Calculated properties

Compound	Symmetry	Functional	Surface energy σ [J m-2]
cesium magnesium chloride(30-31) slab	P6_3/mmc, no. 194	r2SCAN+rVV10	0.3